Computed values

Mg3GeS4 in Cmmm, no. 65; DFT-HSE06; calculated E_gap: 2.3 eV